Simulation summary

rhombohedral GST124 (R3m, no. 160), (0001) biaxial strain, ε = -1%; rev-vdW-DF2; atomic volume: 31.3 Å^3/atom
orthorhombic CaGe (Cmcm, no. 63); DFT-LDA; DOS within ~0.2 eV of E$_F$: 0.455 states/eV per atom